Compound, Space group, System, Functional, Computed VBM–CBM gap [eV]
tetragonal YbPb(101) surface, #123, 5.5 Å film, hybrid DFT (HSE06), 0.0
monoclinic Pd6Cu6In2Sn, #12, -, DFT (r2SCAN), 0.0
monoclinic CuInGa3(010) surface, #11, 5.8 Å film, HSEsol, 0.0
tetragonal SrCaAg(110) surface, #107, 10.7 Å film, hybrid DFT (HSE06), 0.0